Simulation summary

Task: estimate the OFR2 result for tetragonal intermetallic TiNbWAl₅ (P4/mmm).
Answer: density of states within about 0.4 eV of the Fermi level 0.561 states/eV per atom